1. Ge(100)-(2×1), with one Cl on each dimer atom, surface Cl atom (bonded to Ge; level with the surface's top heavy atom; one of 8 alike): PBEsol ΔSCF on r2SCAN+rVV10 geometries Cl 2p3/2 ionization potential (IP, relative to vacuum, aligned to one experimental line) 204.30 eV
2. zinc-blende ZnS(110), with one H2S for each top Zn, a third of them split into SH and H, Cl atom (in Cl3Hf; bonded to Hf; one of 3 alike) of the adsorbed product of the step S-H* + HfCl4 → S-HfCl3* + HCl, coverage 0.82 per nm²: r2SCAN ΔSCF on r2SCAN+rVV10 geometries (remark: its lab check passed, but had no case like this; the surface is metastable, as it has a lower form; the product may have lower forms) BE(Cl 2p3/2) relative to E_vac of the surface prior to adsorption (single-line experimental calibration) 203.39 eV
3. bare (110) face of RuAl, Cl atom (in ClIn; bonded to In, and to Ru of the surface) of reacted InCl3 (split into ClIn (on Ru) and 2 × Cl (on Al and Ru)), coverage 1.00 per nm²: r2SCAN ΔSCF on r2SCAN+rVV10 geometries (remark: its lab check passed, but had no case like this; other products may be lower) Cl 2p3/2 core-level binding energy relative to E_F (calibrated against one experimental peak) 198.12 eV
4. (2×2)-O_hcp/Ru(0001) at θ_O = 0.25, Cl atom (in Cl2Si; bonded to Si, and to Ru of the surface) of reacted SiHCl3 (split into Cl2Si (on O and Ru), H (on Ru) and Cl (on Ru)), coverage 0.99 per nm²: r2SCAN ΔSCF on r2SCAN+rVV10 geometries (remark: its lab check passed, but had no case like this; other products may be lower) Cl 2p3/2 core-level binding energy relative to E_F (calibrated against one experimental peak) 198.82 eV
5. pristine molybdenum (110) substrate, Cl atom (bonded to 3 Mo of the surface; one of 2 alike) of the adsorbed product of the step WCl4* → WCl3* + Cl* (earlier: WCl5 dissociates at its bond to Cl), coverage 0.89 per nm²: r2SCAN ΔSCF on r2SCAN+rVV10 geometries (remark: its lab check passed, but had no case like this; the product may have lower forms) Cl 2p3/2 core-level binding energy relative to E_F (calibrated against one experimental peak) 199.28 eV
6. hydroxylated (0001) slab of hexagonal La2O3 (OH coverage: 10.0 nm⁻²), Cl atom (in Cl3Hf; bonded to Hf) of the adsorbed product of the step O-H* + HfCl4 → O-HfCl3* + HCl, coverage 0.83 per nm²: r2SCAN ΔSCF on r2SCAN+rVV10 geometries (remark: its lab check passed, but had no case like this; one of several forms of this termination; the surface is metastable, as it has a lower form; the product may have lower forms; a little less sure, as it converged slowly) BE(Cl 2p3/2) relative to E_vac of the surface prior to adsorption (single-line experimental calibration) 201.98 eV
7. clean NiSi(010) slab (Miller indices referred to the Pnma cell with b shortest), Cl atom (bonded to Hf, and to Si of the surface) of intact adsorbed HfCl4, coverage 0.89 per nm²: RPBE ΔSCF on r2SCAN+rVV10 geometries (remark: its lab check passed, but had no case like this; the thin slab distorts; the surface is metastable, as it has a lower form) Cl 2p3/2 core-level binding energy relative to E_F (calibrated against one experimental peak) 199.43 eV
8. bare a-InGaZnO4, Cl atom (in CH3AlCl; bonded to Al) of reacted AlMe2Cl (split into CH3AlCl (on O) and CH3 (on O)), coverage 0.86 per nm²: PBEsol ΔSCF on r2SCAN+rVV10 geometries (remark: its lab check passed, but had no case like this; one small patch, and a learned potential made the glass; other products may be lower) BE(Cl 2p3/2) relative to E_vac of the surface prior to adsorption (single-line experimental calibration) 204.57 eV
9. bare α-Al2O3(0001), Cl atom (bonded to Al of the surface) of the adsorbed product of the step HfCl4 → HfCl3* + Cl*, coverage 0.73 per nm²: r2SCAN ΔSCF on r2SCAN+rVV10 geometries (remark: its lab check passed, but had no case like this; the product may have lower forms) BE(Cl 2p3/2) relative to E_vac of the surface prior to adsorption (single-line experimental calibration) 202.66 eV
10. bare (110) face of InP, Cl atom (in Cl3Hf; bonded to Hf; Cl-Hf 2.28 Å) of the adsorbed product of the step HfCl4 → HfCl3* + Cl*, coverage 0.68 per nm²: r2SCAN ΔSCF on r2SCAN+rVV10 geometries (remark: its lab check passed, but had no case like this; the product may have lower forms) BE(Cl 2p3/2) relative to E_vac of the surface prior to adsorption (single-line experimental calibration) 204.71 eV
11. bare (10-10) face of GaN, Cl atom (bonded to Ga of the surface) of the adsorbed product of the step HfCl4 → HfCl3* + Cl*, coverage 1.01 per nm²: PBEsol ΔSCF on r2SCAN+rVV10 geometries (remark: its lab check passed, but had no case like this; the product may have lower forms) BE(Cl 2p3/2) relative to E_vac of the surface prior to adsorption (single-line experimental calibration) 203.15 eV
12. β-Si3N4(0001) with 6.0 NH2 and 6.0 NH per nm², Cl atom (in ClHSi; bonded to Si) of the adsorbed product of the step N-SiH2Cl* + H → N-SiHCl* + H2 (earlier: SiH2Cl2 binds at N-H and loses Cl as HCl), coverage 0.67 per nm²: HSE06 ΔSCF on r2SCAN+rVV10 geometries (remark: its lab check passed, but had no case like this; the product may have lower forms) BE(Cl 2p3/2) relative to E_vac of the surface prior to adsorption (single-line experimental calibration) 203.86 eV